First-principles data

| Crystal | System | Theory | Remark | Shortest H–Ru bond length between adsorbate and surface [angstrom] | Adsorbate H–H bond length [angstrom] |
|---|---|---|---|---|---|
| H2 adsorbed on Ru(0001) precovered with 1.3 cymene per nm² | 1.59 nm² cell, cymene: p-cymene | rev-vdW-DF2 | an adsorbed state may be short-lived | 1.70 | 0.99 |